* YLiB₄ in Cmmm, no. 65: DFT (r2SCAN) theoretical band gap 0.00 eV